{"formula": "wurtzite AlN", "case": "phosphorus interstitial (P(i))", "xc": "hybrid DFT (HSE06)", "remark": "a lower state may be missing; an unsure finite-size correction; the host's gap may be too narrow; this method missed its lab check", "transition level ε(5+/3+) measured from the VBM [eV]": 1.20, "transition level ε(5+/3+) measured down from the CBM [eV]": 4.40}
{"formula": "amorphous In-Ga-Zn oxide (In:Ga:Zn = 1:1:2)", "case": "Zn atom (bonded to 4 O; 3.63 Å from the defect) at an O vacancy holding two H (charge +2; as one H on metal and a hydroxyl; the missing O was bonded to 1 In and 3 Zn; nearest metals Zn at 2.0 Å, Zn at 2.0 Å, In at 2.1 Å, Zn at 2.4 Å and Zn at 3.6 Å)", "xc": "LAK on r²SCAN geometries", "remark": "such values missed their lab check; a learned potential made the glass", "C_Q (e²qQ/h) of ⁶⁷Zn [MHz]": -36.8}
{"formula": "fcc Ir", "sg": "Fm-3m, no. 225", "case": "niobium–vacancy pair moving on the iridium sublattice, path: the lowest for long-range travel", "xc": "RPBE", "diffusion energy barrier [eV]": 2.44}
{"formula": "gaseous BH(NH3)⁻", "case": "doublet, in loosely held pieces, anion of: amminehydridoboron", "xc": "ωB97X-D3(BJ)", "remark": "the ion is at best metastable", "shortest B–H distance [angstrom]": 1.251, "d(B–N) [angstrom]": 3.476}